First-principles data

HfCu [P4/nmm] by a learned potential, on a structure that the potential relaxed and DFT didn't → volume of the MLFF-optimized structure without DFT optimization 16.82 Å^3/atom, E_f (MLIP energy and geometry, not DFT-relaxed) -0.144 eV/atom, MLIP energy above competing phases (MLIP-relaxed structure, no DFT relaxation) -5 meV per atom